[r²SCAN] Sr3CdO4 in Pm-3m: K0 = 101 GPa
[HSE06, of the electrons alone, at long wavelengths] RbLuO2 in R-3m: birefringence = 0.083, RI = 1.833
[r²SCAN] ScTi4N4 in I4/m, (310) surface plane: work function φ = 2.94 eV
[r²SCAN] Mn3Co4Al in P4/mmm: net magnetic moment μ = 1.50 μB/atom